Relaxed structures from a DFT study of these cases:
- a Si vacancy with added 3 H near the interface of HfSiO4 on Si(001)
- a Si vacancy near the interface of HfSiO4 on Si(001)

They can include metastable forms and reference structures, such as a clean host or a free molecule. Learned potentials proposed many of the starting structures, and made any amorphous part.

A periodic cell (H7Hf19O88Si122, charge +3), relaxed in r2SCAN:
236
Lattice="10.8885 0 0 0 10.8885 0 -1.2979 0.0441 32.6726" pbc="T T T"
O 1.197 3.937 0.071
O 3.606 6.826 0.106
O 9.241 1.435 0.16
Si 0.256 5.238 0.412
Si 4.834 5.77 0.402
Si 5.622 10.239 0.413
Si 8.1 2.515 0.612
Si 7.439 8.646 0.581
Si 10.352 0.351 0.675
Si 2.281 2.877 0.713
Si 2.542 7.933 0.694
Si 6.475 1.238 1.744
Si 9.337 4.194 1.726
Si 6.463 6.874 1.764
Si 3.841 9.53 1.846
Si 3.848 4.144 1.875
Si 9.183 9.563 1.86
Si 1.047 1.42 2.036
Si 1.099 6.73 2.048
Si 5.193 2.686 3.122
Si 7.884 5.494 3.064
Si 7.853 0.03 3.247
Si 5.125 8.143 3.247
Si 10.555 8.177 3.195
Si 2.463 10.883 3.209
Si 10.577 2.854 3.268
Si 2.503 5.42 3.348
Si 3.823 1.37 4.546
Si 6.574 4.074 4.47
Si 9.205 6.802 4.54
Si 1.088 9.512 4.544
Si 9.235 1.409 4.572
Si 6.52 9.511 4.584
Si 1.097 4.084 4.664
Si 3.838 6.807 4.665
Si 10.619 0.019 5.889
Si 7.886 2.761 5.922
Si 5.227 5.411 5.914
Si 10.58 5.475 5.93
Si 2.434 8.182 5.944
Si 7.873 8.155 5.936
Si 5.155 10.894 5.918
Si 2.456 2.691 5.955
Si 6.549 1.347 7.248
Si 9.277 9.526 7.246
Si 1.096 1.326 7.302
Si 3.846 4.054 7.268
Si 9.263 4.082 7.3
Si 1.091 6.802 7.27
Si 6.554 6.769 7.307
Si 3.817 9.526 7.295
Si 5.2 2.698 8.621
Si 2.46 5.433 8.6
Si -0.265 8.166 8.613
Si 5.172 8.153 8.646
Si 7.903 10.879 8.607
Si -0.265 2.711 8.655
Si 7.907 5.431 8.682
Si 2.455 10.872 8.679
Si 9.247 1.33 9.99
Si 3.843 1.356 9.997
Si 6.542 4.026 10.004
Si 1.137 4.072 9.979
Si 3.816 6.768 9.983
Si 9.3 6.813 9.983
Si 1.088 9.496 10.01
Si 6.577 9.498 9.98
Si -0.23 5.448 11.325
Si 5.158 5.392 11.336
Si 7.875 2.661 11.387
Si 2.523 2.753 11.364
Si 2.425 8.072 11.388
Si 7.949 8.162 11.354
Si -0.297 10.854 11.356
Si 5.256 10.89 11.365
Si 3.639 9.701 12.508
Si 1.133 1.342 12.587
Si 9.292 4.065 12.617
Si 6.605 6.706 12.6
Si 6.52 1.342 12.84
Si 3.85 4.099 12.804
Si 1.067 6.747 12.802
Si 9.247 9.526 12.774
H 5.776 7.579 13.471
Si -0.2 2.726 13.928
Si 7.91 5.35 14.015
Si 2.445 0.037 14.063
Si -0.307 8.143 14.134
Si 5.174 2.745 14.226
Si 2.444 5.423 14.205
Si 7.892 10.874 14.206
H 4.128 7.834 14.485
H 5.667 9.032 14.822
Si 9.323 1.463 15.274
Si 1.049 4.008 15.417
Si 9.089 6.818 15.392
Si 1.119 9.539 15.386
Si 3.7 1.408 15.504
Si 6.611 4.095 15.553
Si 3.719 6.87 15.562
Si 6.631 9.631 15.8
Si -0.163 0.174 16.59
Si -0.49 5.324 16.602
Si 5.611 5.953 16.608
Si 8.363 2.977 16.813
Si 1.999 2.424 16.914
Si 7.34 7.577 16.879
Si 2.696 8.564 16.871
Si 4.918 10.837 16.874
O 9.367 4.217 17.235
O 0.911 1.223 17.293
O 3.865 9.652 17.433
O 0.33 6.232 17.645
H 9.951 10.321 17.612
H 5.177 5.603 17.986
O 8.219 2.025 18.082
O 5.306 0.877 18.154
O 1.998 8.327 18.313
O 2.334 2.956 18.387
O 7.641 7.512 18.472
Hf 0.55 7.197 19.339
O 3.108 0.65 19.648
Si 4.738 1.027 19.659
O 9.874 8.59 19.775
O -0.326 0.454 19.851
Hf 8.819 1.72 19.986
O 9.797 5.898 19.991
O 4.131 7.769 20.026
Hf 3.149 9.453 20.041
Hf 1.497 2.128 20.073
O -0.136 3.277 20.154
O 4.333 5.076 20.237
O 7.472 0.4 20.307
O 5.053 2.474 20.266
O 1.945 6.271 20.28
O 8.3 3.648 20.415
Hf 8.213 7.297 20.384
O 1.22 9.18 20.443
Si -0.272 9.85 20.548
O 5.161 10.56 20.508
Si 9.683 4.404 20.716
Si 3.515 6.407 20.702
Si 4.229 3.669 21.032
O 2.681 3.233 21.125
O 7.562 8.996 21.271
Si 6.593 10.373 21.463
O 7.026 6.234 21.655
O 1.368 0.97 21.921
O 9.301 1.683 22.109
O 3.144 9.791 22.115
O -0.688 9.94 22.101
O 9.916 4.745 22.29
O 3.606 6.637 22.277
O 9.28 7.374 22.327
O 4.884 3.93 22.518
O 5.71 9.251 22.623
O 6.892 0.579 22.667
Si 2.646 0.334 22.775
O 3.82 1.387 22.923
Si 7.994 1.682 23.135
Si 9.649 6.055 23.218
Hf 7.333 8.016 23.21
Hf 6.547 5.052 23.346
Hf -0.212 0.415 23.354
O 7.311 3.124 23.376
Hf 4.129 8.191 23.377
O 5.723 6.972 23.921
O 2.071 8.013 24.041
O 8.238 5.942 24.056
O 1.825 0.055 24.152
Hf 4.566 2.707 24.213
O 0.04 6.199 24.164
O 8.885 1.015 24.363
O 7.816 9.163 24.663
Si 1.331 6.829 24.887
O 5.657 1.32 25.026
O -0.257 10.032 24.976
O 5.613 4.403 25.173
O 2.437 5.678 25.209
O 3.951 9.243 25.188
O 3.002 3.123 25.338
Hf 1.717 9.438 25.749
Hf 8.834 10.333 25.813
Si 2.513 4.402 26.204
O 0.945 7.679 26.213
Si 5.891 1.117 26.59
Si 4.521 9.293 26.705
O 7.426 0.692 26.924
O 1.049 4.291 26.921
O 9.816 1.185 26.951
O 5.647 8.191 27.08
O 5.038 10.756 27.105
Hf 5.704 4.445 27.208
O 5.623 2.518 27.316
O 1.169 10.597 27.275
O 8.949 9.181 27.414
O 3.569 4.62 27.452
O 3.154 9.106 27.544
O 7.614 4.744 27.736
Si 0.185 0.785 27.825
O 1.124 2.023 28.381
O 5.171 6.158 28.641
Si 5.782 7.666 28.634
Hf 8.381 1.122 28.68
Hf 0.586 4.101 28.762
O 9.555 3.234 28.883
Si 8.44 8.913 28.912
Si 8.635 4.627 28.982
O 7.361 7.695 29.028
O 3.536 0.852 29.063
O -0.932 5.639 29.051
O -0.62 0.342 29.201
O 7.818 10.292 29.478
Si 2.303 1.705 29.561
O 5.239 3.823 29.554
O 1.609 5.728 29.626
O 4.88 8.573 29.607
Hf 3.319 9.78 29.627
Hf 3.665 5.053 29.664
O 7.169 2.092 29.82
O -1.109 8.534 29.821
O 2.392 3.316 29.889
O 1.582 8.765 29.912
O 7.718 4.581 30.333
Hf 0.165 7.032 30.335
Si 6.542 3.43 30.427
O 1.569 0.668 30.59
Hf 0.181 10.11 30.709
O 3.975 5.395 31.573
O 3.818 10.259 31.562
O -0.947 6.118 31.708
H 6.577 8.284 31.892
O 6.112 3.232 31.976
O 0.398 8.43 32.052
O -1.03 10.792 32.06
H 1.67 2.207 32.294

A periodic cell (H7Hf19O88Si122, net moment 1 μB), relaxed in r2SCAN:
236
Lattice="10.8885 0 0 0 10.8885 0 -1.2979 0.0441 32.6726" pbc="T T T"
O 1.211 3.932 0.049
O 9.245 1.421 0.128
O 3.595 6.809 0.063
Si 0.256 5.218 0.444
Si 4.829 5.768 0.428
Si 5.633 10.24 0.435
Si 8.106 2.494 0.623
Si 7.437 8.642 0.608
Si 10.351 0.341 0.677
Si 2.285 2.878 0.732
Si 2.554 7.92 0.715
Si 9.333 4.174 1.717
Si 6.485 1.23 1.755
Si 6.457 6.865 1.779
Si 3.846 9.523 1.839
Si 3.849 4.142 1.89
Si 9.194 9.56 1.867
Si 1.046 1.406 2.028
Si 1.109 6.718 2.049
Si 5.194 2.676 3.138
Si 7.893 5.478 3.073
Si 10.561 8.164 3.208
Si 2.469 10.877 3.213
Si 7.86 0.014 3.266
Si 10.584 2.837 3.273
Si 5.127 8.14 3.261
Si 2.51 5.419 3.372
Si 6.569 4.075 4.483
Si 9.195 6.805 4.549
Si 3.809 1.374 4.561
Si 9.23 1.414 4.585
Si 1.085 9.515 4.553
Si 6.5 9.518 4.599
Si 1.084 4.09 4.668
Si 3.829 6.817 4.681
Si 10.617 0.021 5.902
Si 7.883 2.755 5.939
Si 5.223 5.416 5.925
Si 10.58 5.476 5.943
Si 7.86 8.153 5.942
Si 5.147 10.895 5.939
Si 2.446 2.697 5.964
Si 2.429 8.187 5.969
Si 1.079 1.345 7.322
Si 6.524 1.367 7.277
Si 3.828 4.078 7.277
Si 9.246 4.101 7.32
Si 1.06 6.822 7.298
Si 6.536 6.784 7.333
Si 3.792 9.548 7.329
Si 9.244 9.537 7.253
Si 5.175 2.718 8.635
Si 2.451 5.451 8.616
Si -0.303 8.186 8.629
Si 7.885 10.884 8.625
Si -0.281 2.726 8.672
Si 7.896 5.441 8.707
Si 5.157 8.164 8.673
Si 2.433 10.893 8.704
Si 3.834 1.387 10.019
Si 9.217 1.351 10.009
Si 6.514 4.05 10.03
Si 1.118 4.1 10.001
Si 3.776 6.8 10.02
Si 9.264 6.839 10.028
Si 1.035 9.513 10.016
Si 6.545 9.528 10.024
Si 5.191 0.021 11.373
Si 7.853 2.673 11.405
Si 2.503 2.771 11.373
Si 5.142 5.418 11.357
Si -0.239 5.472 11.351
Si 2.381 8.148 11.368
Si 7.903 8.176 11.409
Si -0.32 10.879 11.367
Si 1.108 1.371 12.613
Si 9.29 4.066 12.635
Si 3.725 9.59 12.628
Si 6.594 6.677 12.676
Si 6.491 1.337 12.849
Si 3.842 4.111 12.82
Si 1.073 6.797 12.806
Si 9.233 9.548 12.805
H 4.472 8.712 13.551
H 5.786 7.419 13.671
Si -0.196 2.744 13.919
Si 2.431 0.058 13.998
Si 7.928 5.331 14.022
Si 5.166 2.743 14.238
Si 2.483 5.481 14.191
Si -0.304 8.167 14.154
Si 7.872 10.876 14.225
H 5.648 8.944 14.972
Si 9.34 1.462 15.282
Si 1.073 4.038 15.408
Si 9.103 6.811 15.406
Si 1.161 9.568 15.391
Si 3.685 1.374 15.502
Si 6.627 4.074 15.564
Si 3.73 6.759 15.724
Si 6.643 9.618 15.866
Si -0.123 0.196 16.597
Si -0.479 5.31 16.578
Si 5.665 5.908 16.681
Si 8.38 2.973 16.793
Si 2.74 8.565 16.838
Si 2.026 2.444 16.887
Si 7.37 7.566 16.89
Si 4.925 10.841 16.884
O 9.386 4.206 17.248
O 0.911 1.27 17.357
O 3.872 9.664 17.541
H 9.986 10.343 17.62
O 0.326 6.204 17.669
O 8.223 2.044 18.096
H 5.364 5.556 18.094
O 5.312 0.914 18.155
O 2.036 8.304 18.302
O 2.372 2.98 18.376
O 7.675 7.495 18.5
Hf 0.571 7.191 19.31
O 3.129 0.666 19.666
Si 4.757 1.037 19.658
O 9.903 8.584 19.784
O -0.312 0.465 19.85
Hf 3.172 9.44 19.908
Hf 8.836 1.735 19.962
Hf 1.508 2.123 20
O 9.817 5.9 20.021
O 4.149 7.761 20.073
O -0.128 3.276 20.156
O 7.51 0.396 20.306
O 5.075 2.473 20.295
O 4.335 5.071 20.26
O 1.948 6.271 20.296
O 8.312 3.653 20.445
Hf 8.242 7.295 20.38
O 1.258 9.218 20.401
Si -0.24 9.858 20.53
O 5.193 10.56 20.486
Si 9.701 4.402 20.73
Si 3.513 6.399 20.723
Si 4.221 3.657 21.04
O 2.678 3.213 21.109
O 7.584 8.994 21.273
Si 6.616 10.375 21.445
O 7.04 6.233 21.67
O 1.375 0.973 21.908
O 9.323 1.685 22.115
O 3.166 9.785 22.073
O -0.655 9.931 22.087
O 9.936 4.74 22.308
O 3.602 6.609 22.303
O 9.287 7.374 22.361
O 4.873 3.924 22.533
O 5.73 9.258 22.614
Si 2.658 0.318 22.733
O 6.909 0.58 22.658
O 3.825 1.381 22.928
Si 8.008 1.684 23.128
Si 9.649 6.046 23.235
Hf 7.334 8.018 23.203
Hf -0.192 0.418 23.329
Hf 6.542 5.058 23.344
Hf 4.12 8.213 23.331
O 7.312 3.12 23.376
O 5.723 6.978 23.907
O 2.071 8.005 24.032
O 8.24 5.915 24.072
O 1.845 10.92 24.12
Hf 4.574 2.695 24.216
O 0.038 6.189 24.19
O 8.894 1.014 24.361
O 7.83 9.155 24.669
Si 1.336 6.827 24.891
O 5.669 1.301 25.023
O -0.241 10.036 24.964
O 5.618 4.396 25.184
O 2.436 5.674 25.22
O 3.969 9.226 25.171
O 3.006 3.121 25.339
Hf 1.739 9.441 25.732
Hf 8.854 10.334 25.802
Si 2.52 4.397 26.214
O 0.955 7.687 26.21
Si 5.904 1.1 26.587
Si 4.529 9.269 26.695
O 7.444 0.695 26.926
O 1.06 4.282 26.936
O -1.055 1.184 26.955
O 5.651 8.16 27.063
O 5.069 10.726 27.097
Hf 5.707 4.426 27.224
O 1.204 10.63 27.232
O 5.606 2.497 27.306
O 8.976 9.181 27.407
O 3.579 4.618 27.453
O 3.159 9.1 27.526
O 7.626 4.712 27.74
Si 0.207 0.781 27.825
O 1.133 2.019 28.398
O 5.189 6.145 28.649
Si 5.801 7.652 28.622
Hf 8.407 1.101 28.685
Hf 0.598 4.095 28.784
O 9.568 3.206 28.896
Si 8.472 8.895 28.906
Si 8.646 4.599 28.991
O 7.385 7.68 28.997
O 3.543 0.85 29.057
O -0.925 5.612 29.057
O -0.59 0.306 29.189
O 5.249 3.81 29.544
O 7.839 10.269 29.472
Si 2.315 1.698 29.576
O 1.619 5.718 29.64
O 4.909 8.572 29.586
Hf 3.677 5.048 29.697
Hf 3.349 9.781 29.659
O 7.168 2.077 29.785
O -1.084 8.51 29.817
O 2.409 3.31 29.896
O 1.619 8.771 29.923
O 7.721 4.554 30.334
Si 6.544 3.403 30.43
Hf 0.177 7.016 30.393
O 1.583 0.665 30.602
Hf 0.2 10.098 30.735
O 3.984 5.383 31.585
O 3.853 10.262 31.558
O -0.95 6.096 31.715
H 6.563 8.283 31.911
O 6.107 3.189 31.963
O -1.042 10.786 32.036
O 0.403 8.42 32.054
H 1.694 2.218 32.317

A periodic cell (H7Hf19O88Si122, net moment 1 μB), relaxed in r2SCAN:
236
Lattice="10.8885 0 0 0 10.8885 0 -1.2979 0.0441 32.6726" pbc="T T T"
O 1.227 3.942 0.048
O 9.258 1.432 0.13
O 3.61 6.82 0.065
Si 0.268 5.223 0.445
Si 4.842 5.776 0.428
Si 5.645 10.25 0.43
Si 8.118 2.503 0.625
Si 7.452 8.654 0.603
Si 10.362 0.351 0.681
Si 2.301 2.888 0.732
Si 2.565 7.928 0.714
Si 9.347 4.182 1.719
Si 6.498 1.238 1.755
Si 6.475 6.876 1.774
Si 3.861 9.534 1.836
Si 3.864 4.152 1.892
Si 9.206 9.569 1.869
Si 1.061 1.416 2.027
Si 1.122 6.725 2.049
Si 5.21 2.687 3.138
Si 7.911 5.492 3.072
Si 10.578 8.173 3.208
Si 2.487 10.889 3.212
Si 7.874 0.024 3.266
Si 10.601 2.848 3.273
Si 5.148 8.155 3.257
Si 2.526 5.429 3.373
Si 6.587 4.087 4.48
Si 3.827 1.385 4.562
Si 9.248 1.424 4.582
Si 9.214 6.816 4.551
Si 1.104 9.526 4.551
Si 6.521 9.529 4.605
Si 1.101 4.1 4.671
Si 3.849 6.833 4.674
Si 5.166 0.02 5.942
Si 10.637 0.033 5.898
Si 7.903 2.768 5.935
Si 5.244 5.436 5.917
Si 10.599 5.487 5.947
Si 7.886 8.165 5.949
Si 2.465 2.709 5.968
Si 2.451 8.199 5.965
Si 1.095 1.353 7.322
Si 6.545 1.385 7.276
Si 3.849 4.105 7.268
Si 9.263 4.11 7.321
Si 1.087 6.834 7.298
Si 6.556 6.795 7.333
Si 9.278 9.549 7.258
Si 3.811 9.559 7.33
Si 5.201 2.756 8.621
Si 2.474 5.465 8.621
Si -0.257 8.201 8.638
Si 7.91 10.897 8.618
Si 2.451 0.015 8.705
Si -0.262 2.735 8.673
Si 7.917 5.451 8.709
Si 5.177 8.174 8.673
Si 3.845 1.433 9.982
Si 9.24 1.356 10.01
Si 1.135 4.112 10.001
Si 6.534 4.069 10.044
Si 3.804 6.809 10.03
Si 9.297 6.849 10.015
Si 1.085 9.515 10.048
Si 6.566 9.544 10.011
Si 5.211 0.083 11.311
Si 7.878 2.682 11.406
Si 2.517 2.783 11.372
Si 5.161 5.436 11.383
Si -0.216 5.485 11.352
Si 2.448 8.153 11.418
Si 7.934 8.183 11.384
Si -0.299 10.881 11.37
Si 1.127 1.371 12.613
Si 9.315 4.071 12.635
Si 3.809 9.66 12.614
Si 6.642 6.702 12.674
Si 6.501 1.345 12.834
Si 3.849 4.115 12.832
Si 1.1 6.792 12.824
Si 9.251 9.539 12.798
H 4.766 8.974 13.505
H 5.918 7.518 13.672
Si -0.198 2.724 13.921
Si 2.452 0.055 13.995
Si 7.944 5.327 14.022
Si 5.172 2.733 14.236
Si 2.465 5.443 14.223
Si -0.295 8.158 14.157
Si 7.851 10.839 14.204
H 4.34 7.78 14.748
Si 9.326 1.434 15.273
Si 1.057 4.008 15.42
Si 9.108 6.805 15.415
Si 1.177 9.558 15.384
Si 3.69 1.365 15.506
Si 6.633 4.063 15.555
Si 3.759 6.792 15.695
Si 6.75 9.671 15.965
Si -0.123 0.174 16.587
Si -0.483 5.294 16.59
Si 5.653 5.868 16.699
Si 8.375 2.954 16.788
Si 2.02 2.422 16.894
Si 7.343 7.541 16.872
Si 2.712 8.536 16.874
Si 4.911 10.799 16.869
O 9.377 4.189 17.25
O 0.904 1.25 17.356
O 3.859 9.633 17.543
H 9.996 10.31 17.608
O 0.333 6.178 17.684
O 5.283 0.881 18.145
O 8.215 2.029 18.093
H 5.35 5.484 18.1
O 1.994 8.304 18.329
O 2.358 2.963 18.383
O 7.635 7.484 18.491
Hf 0.544 7.169 19.33
Si 4.734 1.017 19.648
O 3.104 0.646 19.667
O 9.879 8.572 19.784
O -0.329 0.447 19.854
Hf 3.143 9.428 19.935
Hf 8.817 1.719 19.96
Hf 1.488 2.108 20.005
O 9.785 5.885 20.015
O 4.121 7.746 20.077
O -0.148 3.264 20.154
O 7.488 0.385 20.305
O 5.05 2.455 20.282
O 4.31 5.056 20.261
O 1.925 6.256 20.315
O 8.289 3.635 20.446
Hf 8.211 7.286 20.369
O 1.231 9.195 20.436
Si -0.265 9.842 20.539
O 5.171 10.548 20.491
Si 9.677 4.387 20.727
Si 3.493 6.384 20.732
Si 4.204 3.639 21.037
O 2.66 3.196 21.114
O 7.562 8.983 21.269
Si 6.596 10.366 21.446
O 7.019 6.223 21.666
O 1.358 0.958 21.913
O 9.307 1.676 22.116
O 3.152 9.776 22.086
O -0.689 9.923 22.094
O 9.919 4.73 22.303
O 3.593 6.594 22.312
O 9.27 7.362 22.351
O 4.863 3.907 22.527
O 5.715 9.248 22.619
Si 2.642 0.31 22.742
O 6.892 0.571 22.659
O 3.81 1.371 22.933
Si 7.993 1.674 23.128
Si 9.636 6.038 23.228
Hf 7.324 8.009 23.203
Hf -0.21 0.408 23.332
Hf 6.527 5.048 23.34
Hf 4.11 8.2 23.339
O 7.297 3.11 23.377
O 5.714 6.969 23.911
O 2.06 8 24.034
O 8.227 5.907 24.067
O 1.829 10.913 24.129
Hf 4.565 2.686 24.217
O 0.027 6.184 24.18
O 8.878 1.005 24.362
O 7.82 9.144 24.669
Si 1.322 6.82 24.888
O 5.659 1.294 25.026
O -0.256 10.027 24.968
O 5.608 4.389 25.183
O 2.425 5.668 25.215
O 3.958 9.22 25.174
O 2.999 3.116 25.34
Hf 1.727 9.432 25.736
Hf 8.841 10.326 25.805
Si 2.515 4.395 26.213
O 0.941 7.677 26.209
Si 5.895 1.095 26.591
Si 4.52 9.264 26.697
O 7.435 0.69 26.929
O 1.055 4.281 26.937
O -1.064 1.179 26.954
O 5.644 8.156 27.064
O 5.06 10.72 27.1
Hf 5.701 4.422 27.222
O 1.195 10.624 27.235
O 5.601 2.493 27.308
O 8.969 9.177 27.41
O 3.575 4.619 27.451
O 3.15 9.094 27.529
O 7.622 4.711 27.736
Si 0.2 0.779 27.824
O 1.128 2.018 28.394
O 5.186 6.142 28.65
Si 5.796 7.649 28.624
Hf 8.401 1.101 28.686
Hf 0.594 4.095 28.784
O 9.564 3.208 28.893
Si 8.467 8.894 28.911
Si 8.642 4.601 28.987
O 7.38 7.679 29.001
O 3.54 0.85 29.051
O -0.927 5.613 29.055
O -0.596 0.308 29.191
O 5.246 3.807 29.546
O 7.834 10.269 29.475
Si 2.312 1.698 29.571
O 1.617 5.717 29.641
O 4.903 8.569 29.587
Hf 3.674 5.047 29.698
Hf 3.347 9.783 29.66
O 7.166 2.078 29.788
O -1.088 8.511 29.82
O 2.406 3.309 29.893
O 1.618 8.771 29.923
O 7.718 4.558 30.33
Si 6.544 3.406 30.431
Hf 0.177 7.019 30.391
O 1.584 0.664 30.599
Hf 0.199 10.098 30.735
O 3.988 5.386 31.584
O 3.86 10.271 31.554
O -0.947 6.1 31.715
H 6.582 8.297 31.907
O 6.114 3.197 31.967
O -1.034 10.79 32.041
O 0.409 8.422 32.055
H 1.712 2.227 32.318

A periodic cell (H7Hf19O88Si122, charge -1), relaxed in r2SCAN:
236
Lattice="10.8885 0 0 0 10.8885 0 -1.2979 0.0441 32.6726" pbc="T T T"
O 1.226 3.938 0.046
O 9.257 1.427 0.125
O 3.603 6.814 0.055
Si 0.265 5.218 0.45
Si 4.838 5.772 0.43
Si 5.643 10.246 0.433
Si 8.117 2.497 0.626
Si 7.449 8.649 0.608
Si 10.361 0.346 0.681
Si 2.298 2.884 0.735
Si 2.563 7.922 0.716
Si 9.344 4.177 1.722
Si 6.496 1.235 1.758
Si 6.471 6.869 1.777
Si 3.857 9.53 1.835
Si 3.861 4.147 1.895
Si 9.205 9.565 1.871
Si 1.059 1.41 2.029
Si 1.119 6.722 2.051
Si 5.209 2.683 3.143
Si 7.907 5.485 3.079
Si 10.574 8.169 3.214
Si 2.484 10.883 3.217
Si 7.872 0.021 3.271
Si 10.598 2.841 3.277
Si 5.142 8.148 3.259
Si 2.522 5.425 3.377
Si 6.585 4.081 4.491
Si 3.825 1.379 4.567
Si 9.244 1.421 4.59
Si 9.21 6.81 4.559
Si 1.101 9.52 4.559
Si 6.515 9.523 4.605
Si 1.097 4.095 4.675
Si 3.845 6.828 4.679
Si 5.164 0.012 5.947
Si 10.631 0.027 5.907
Si 7.9 2.761 5.948
Si 5.24 5.434 5.926
Si 2.462 2.705 5.972
Si 10.597 5.481 5.957
Si 2.447 8.192 5.975
Si 7.876 8.159 5.953
Si 1.092 1.35 7.328
Si 6.543 1.371 7.287
Si 3.847 4.096 7.274
Si 9.256 4.11 7.334
Si 1.085 6.827 7.311
Si 6.551 6.792 7.346
Si 9.268 9.54 7.262
Si 3.809 9.552 7.339
Si 5.206 2.754 8.627
Si 2.481 5.461 8.635
Si -0.283 8.184 8.64
Si 7.903 10.879 8.637
Si 2.448 0.011 8.71
Si -0.266 2.732 8.682
Si 7.911 5.451 8.726
Si 5.172 8.171 8.692
Si 3.848 1.432 9.985
Si 9.233 1.353 10.019
Si 1.131 4.112 10.01
Si 9.262 6.864 10.048
Si 1.059 9.509 10.029
Si 6.575 9.519 10.045
Si 6.513 4.085 10.06
Si 3.818 6.789 10.053
Si 5.21 0.077 11.316
Si 7.87 2.691 11.404
Si 2.525 2.786 11.375
Si -0.235 5.483 11.353
Si 5.233 5.497 11.443
Si 2.418 8.147 11.386
Si -0.309 10.868 11.375
Si 7.854 8.111 11.468
Si 1.141 1.355 12.605
Si 9.297 4.08 12.648
Si 3.791 9.629 12.577
Si 6.503 1.35 12.839
Si 3.866 4.137 12.812
Si 1.087 6.795 12.819
Si 9.223 9.527 12.789
Si 6.439 6.878 12.902
H 4.759 8.8 13.325
Si -0.191 2.721 13.902
Si 2.475 0.038 13.989
Si 7.886 5.387 13.956
Si 5.175 2.753 14.231
Si 2.457 5.435 14.209
Si -0.307 8.165 14.156
Si 7.879 10.873 14.216
H 4.28 7.732 14.609
H 5.658 8.982 14.92
Si 9.347 1.457 15.28
Si 1.051 4.004 15.407
Si 9.099 6.791 15.394
Si 1.174 9.57 15.381
Si 3.696 1.374 15.5
Si 6.652 4.092 15.529
Si 3.76 6.805 15.641
Si 6.638 9.617 15.846
Si -0.108 0.195 16.593
Si -0.489 5.294 16.57
Si 5.657 5.903 16.65
Si 8.372 2.977 16.775
Si 2.724 8.544 16.846
Si 2.027 2.434 16.881
Si 7.356 7.557 16.858
Si 4.921 10.83 16.883
O 9.378 4.201 17.265
O 0.919 1.26 17.395
O 3.857 9.655 17.561
H 10.005 10.324 17.607
O 0.334 6.172 17.675
O 8.209 2.045 18.086
H 5.329 5.534 18.053
O 5.3 0.906 18.16
O 2.02 8.289 18.314
O 2.376 2.983 18.371
O 7.654 7.495 18.485
Hf 0.552 7.174 19.301
O 3.113 0.66 19.672
Si 4.741 1.032 19.656
O -0.332 0.461 19.847
O 9.891 8.575 19.779
Hf 8.817 1.736 19.94
Hf 3.153 9.432 19.877
Hf 1.487 2.109 19.961
O 9.791 5.892 20.012
O -0.151 3.267 20.141
O 4.125 7.755 20.096
O 7.497 0.393 20.301
O 5.058 2.466 20.3
O 4.305 5.064 20.263
O 1.92 6.266 20.314
Hf 8.222 7.294 20.35
O 1.246 9.227 20.401
O 8.29 3.646 20.451
Si -0.254 9.853 20.521
O 5.178 10.555 20.486
Si 9.683 4.394 20.719
Si 3.486 6.391 20.734
Si 4.191 3.647 21.034
O 2.65 3.194 21.097
O 7.568 8.989 21.261
Si 6.603 10.371 21.434
O 7.022 6.231 21.661
O 1.355 0.966 21.904
O 9.309 1.683 22.114
O 3.155 9.78 22.072
O -0.676 9.925 22.08
O 9.93 4.735 22.297
O 3.582 6.592 22.317
O 9.27 7.368 22.355
O 4.847 3.919 22.528
O 5.72 9.252 22.61
Si 2.641 0.313 22.723
O 6.895 0.569 22.653
O 3.808 1.376 22.93
Si 7.991 1.678 23.12
Si 9.635 6.039 23.223
Hf 7.322 8.012 23.188
Hf -0.208 0.416 23.313
Hf 6.521 5.059 23.323
Hf 4.102 8.213 23.314
O 7.279 3.107 23.37
O 5.712 6.973 23.896
O 2.053 8.003 24.025
O 8.226 5.897 24.06
O 1.831 10.915 24.114
Hf 4.574 2.686 24.206
O 0.022 6.184 24.184
O 8.874 1.009 24.357
O 7.824 9.139 24.664
Si 1.319 6.824 24.883
O 5.663 1.29 25.021
O -0.254 10.034 24.958
O 5.611 4.393 25.182
O 2.421 5.672 25.215
O 3.957 9.217 25.164
O 3.006 3.121 25.332
Hf 1.726 9.439 25.719
Hf 8.843 10.328 25.791
Si 2.519 4.396 26.207
O 0.939 7.685 26.203
Si 5.896 1.091 26.585
Si 4.517 9.26 26.688
O 7.436 0.688 26.926
O 1.06 4.275 26.935
O -1.062 1.182 26.953
O 5.642 8.151 27.054
O 5.061 10.715 27.092
Hf 5.703 4.419 27.214
O 1.202 10.633 27.219
O 5.598 2.489 27.303
O 3.578 4.619 27.446
O 8.975 9.182 27.403
O 3.151 9.093 27.523
O 7.625 4.704 27.731
Si 0.203 0.778 27.819
O 1.128 2.016 28.397
O 5.191 6.139 28.646
Si 5.8 7.647 28.614
Hf 8.405 1.094 28.681
Hf 0.597 4.094 28.782
O 9.567 3.202 28.892
Si 8.474 8.891 28.902
Si 8.644 4.595 28.984
O 7.385 7.676 28.985
O 3.539 0.849 29.05
O -0.926 5.607 29.051
O -0.59 0.298 29.184
O 5.246 3.803 29.544
O 7.838 10.263 29.471
Si 2.312 1.695 29.573
O 1.618 5.715 29.637
O 4.91 8.567 29.578
Hf 3.678 5.045 29.698
Hf 3.352 9.78 29.66
O 7.168 2.075 29.778
O -1.084 8.504 29.814
O 2.408 3.308 29.891
O 1.623 8.772 29.922
O 7.719 4.552 30.325
Si 6.545 3.399 30.429
Hf 0.179 7.014 30.398
O 1.582 0.664 30.601
Hf 0.201 10.095 30.737
O 3.985 5.384 31.581
O 3.864 10.266 31.55
O -0.946 6.092 31.713
H 6.577 8.294 31.909
O 6.116 3.187 31.962
O -1.039 10.788 32.034
O 0.406 8.418 32.052
H 1.708 2.228 32.316
